Calculated properties

Formula	Case	Theory	Remark	Result
amorphous gallium-zinc oxide (1:1 Ga:Zn)	O atom (bonded to 1 Ga and 2 Zn; 3.24 Å from the defect) at an O vacancy holding one H (charge +1; as H on metal; the missing O was bonded to 1 Ga and 3 Zn; nearest metals Ga at 1.9 Å, Zn at 2.1 Å, Zn at 2.7 Å, Ga at 2.8 Å and Zn at 3.1 Å)	HSE06 on r2SCAN geometries	such values missed their lab check; a learned potential made the glass	¹⁷O quadrupolar coupling constant C_Q 5.55 MHz
amorphous indium-zinc oxide (1:1 In:Zn)	O atom (bonded to 1 In and 3 Zn; to 1 In and 2 Zn without the defect; 3.17 Å from the defect) at an O vacancy (charge +2; the missing O was bonded to 1 In and 3 Zn; nearest metals In at 1.9 Å, Zn at 2.2 Å, Zn at 2.6 Å, Zn at 3.0 Å and Zn at 3.3 Å)	HSE06 on r2SCAN geometries	such values missed their lab check; a learned potential made the glass; includes a lasting rearrangement of the glass; the sign means little, as η is near 1	¹⁷O quadrupolar coupling constant C_Q -2.55 MHz
amorphous InGaZnO_x (In/Ga/Zn molar ratio 2/1/3)	O atom (bonded to 1 In and 2 Zn; 3.88 Å from the defect) at an O vacancy (charge 0; the missing O was bonded to 2 In and 1 Zn; nearest metals In at 2.0 Å, Zn at 2.3 Å, In at 2.6 Å, Zn at 2.6 Å and In at 3.0 Å)	LAK on r2SCAN geometries	such values missed their lab check; a learned potential made the glass; it may ionize in a larger cell; the sign means little, as η is near 1	¹⁷O quadrupolar coupling constant C_Q -2.08 MHz
amorphous indium-zinc oxide (2:1 In:Zn)	O atom (bonded to 2 In and 2 Zn; 3.15 Å from the defect) at an O vacancy holding one H (charge -1; as H on metal; the missing O was bonded to 4 In; nearest metals In at 1.7 Å, In at 2.4 Å, In at 2.5 Å, In at 2.5 Å and Zn at 2.8 Å)	HSE06 on r2SCAN geometries	such values missed their lab check; a learned potential made the glass; it may ionize in a larger cell; metals trap two of the electrons, and in HSE06 such forms are almost never as stable as charge +1; includes a lasting rearrangement of the glass	¹⁷O quadrupolar coupling constant C_Q 1.28 MHz
amorphous indium-zinc oxide (5:1 In:Zn)	O atom (bonded to 3 In and 1 Zn at 2.01 to 2.36 Å), defect-free, quenched sample 5	LAK on r2SCAN geometries	such values missed their lab check; a learned potential made the glass	¹⁷O quadrupolar coupling constant C_Q 1.52 MHz
amorphous indium-gallium oxide (1:5 In:Ga)	O atom (bonded to 1 In and 2 Ga; 2.94 Å from the defect) at interstitial H (charge +1; as a hydroxyl; nearest metals Ga at 2.3 Å, Ga at 2.5 Å, In at 2.8 Å, Ga at 2.8 Å and In at 3.3 Å)	r2SCAN meta-GGA	such values missed their lab check; a learned potential made the glass; includes a lasting rearrangement of the glass	¹⁷O quadrupolar coupling constant C_Q 5.41 MHz; quadrupole asymmetry parameter η 0.46
amorphous-phase In$_{2}$O$_{3}$	O atom (bonded to 4 In; 3.82 Å from the defect) at interstitial H (charge +1; as a hydroxyl; nearest metals In at 2.7 Å, In at 2.7 Å, In at 2.7 Å, In at 3.2 Å and In at 3.8 Å)	HSE06 on r2SCAN geometries	such values missed their lab check; a learned potential made the glass; the structure isn't a minimum in HSE06	¹⁷O quadrupolar coupling constant C_Q 2.49 MHz
amorphous InGaZnO_x (In/Ga/Zn molar ratio 1/1/4)	O atom (bonded to 4 Zn; 3.80 Å from the defect) at interstitial H (charge -1; as a hydroxyl; nearest metals Zn at 2.5 Å, Zn at 2.5 Å, Zn at 2.5 Å, Zn at 2.8 Å and Ga at 3.2 Å)	HSE06 on r2SCAN geometries	such values missed their lab check; a learned potential made the glass; it may ionize in a larger cell; metals trap two of the electrons, and in HSE06 such forms are almost never as stable as charge +1	¹⁷O quadrupolar coupling constant C_Q 2.00 MHz
amorphous indium-zinc oxide (1:3 In:Zn)	O atom (bonded to 1 In and 3 Zn at 1.98 to 2.20 Å) (the higher in coupling of 2 such), defect-free, quenched sample 7	LAK on r2SCAN geometries	such values missed their lab check; a learned potential made the glass	¹⁷O quadrupolar coupling constant C_Q 3.36 MHz
amorphous-phase InGaZnO$_{4}$	O atom (of a hydroxyl; neighbours In at 2.10 Å (which has 6 O), In at 2.14 Å (5 O); H at 0.995 Å; 1.0 Å from the defect) at interstitial H (charge +1; as a hydroxyl; nearest metals Zn at 2.6 Å, In at 2.6 Å, Ga at 2.6 Å, In at 2.7 Å and Zn at 2.8 Å)	r2SCAN meta-GGA	such values missed their lab check; a learned potential made the glass; includes a lasting rearrangement of the glass	¹⁷O quadrupolar coupling constant C_Q 6.19 MHz; quadrupole asymmetry parameter η 0.43
amorphous indium-gallium oxide (1:2 In:Ga)	O atom (bonded to 2 In and 1 Ga; 2.43 Å from the defect) at an O vacancy holding two H (charge 0; as two H on metals; the missing O was bonded to 2 Ga; nearest metals Ga at 1.7 Å, Ga at 1.9 Å, Ga at 2.6 Å, In at 3.4 Å and In at 3.5 Å)	r2SCAN meta-GGA	such values missed their lab check; a learned potential made the glass; includes a lasting rearrangement of the glass	¹⁷O quadrupolar coupling constant C_Q 5.45 MHz; quadrupole asymmetry parameter η 0.37
amorphous gallium-zinc oxide (5:1 Ga:Zn)	O atom (bonded to 4 Ga; to 3 Ga without the defect; 3.12 Å from the defect) at an O vacancy (charge +2; the missing O was bonded to 3 Ga; nearest metals Ga at 1.8 Å, Ga at 2.4 Å, Ga at 2.6 Å, Ga at 2.9 Å and Ga at 3.3 Å)	r2SCAN meta-GGA	such values missed their lab check; a learned potential made the glass; includes a lasting rearrangement of the glass; the sign means little, as η is near 1	¹⁷O quadrupolar coupling constant C_Q 1.33 MHz; quadrupole asymmetry parameter η 0.97
amorphous indium-zinc oxide (1:2 In:Zn)	O atom (bonded to 1 In and 3 Zn; 3.23 Å from the defect) at an O vacancy (charge 0; the missing O was bonded to 1 In and 3 Zn; nearest metals Zn at 1.5 Å, Zn at 1.7 Å, Zn at 1.8 Å, In at 2.8 Å and In at 2.9 Å)	r2SCAN meta-GGA	such values missed their lab check; a learned potential made the glass	¹⁷O quadrupolar coupling constant C_Q 2.61 MHz; quadrupole asymmetry parameter η 0.57
amorphous Ga-Zn oxide (Ga:Zn = 2:1)	O atom (bonded to 1 Ga and 2 Zn; 2.94 Å from the defect) at an O vacancy with one H 2.8 Å away (charge -1; as H on metal; the missing O was bonded to 2 Ga and 1 Zn; the metals nearest to the vacant site are Ga at 1.5 Å, Ga at 1.5 Å, Zn at 2.6 Å, Ga at 3.5 Å and Zn at 3.5 Å)	r2SCAN meta-GGA	such values missed their lab check; a learned potential made the glass; metals trap two of the electrons	¹⁷O quadrupolar coupling constant C_Q 4.66 MHz; quadrupole asymmetry parameter η 0.76
amorphous indium-gallium oxide (3:1 In:Ga)	O atom (bonded to 3 In; 2.46 Å from the defect) at interstitial H (charge -1; as a hydroxyl; nearest metals In at 2.5 Å, In at 2.5 Å, In at 2.8 Å, In at 3.0 Å and In at 3.3 Å)	HSE06 on r2SCAN geometries	such values missed their lab check; a learned potential made the glass; it may ionize in a larger cell; metals trap two of the electrons, and in HSE06 such forms are almost never as stable as charge +1; includes a lasting rearrangement of the glass	¹⁷O quadrupolar coupling constant C_Q 6.23 MHz
amorphous In-Ga-Zn oxide (In:Ga:Zn = 2:3:1)	O atom (bonded to 1 In, 2 Ga and 1 Zn; 3.56 Å from the defect) at interstitial H (charge -1; as a hydroxyl; nearest metals Ga at 2.5 Å, In at 2.7 Å, Ga at 2.9 Å, In at 2.9 Å and Ga at 3.1 Å)	HSE06 on r2SCAN geometries	such values missed their lab check; a learned potential made the glass; metals trap two of the electrons, and in HSE06 such forms are almost never as stable as charge +1	¹⁷O quadrupolar coupling constant C_Q -3.27 MHz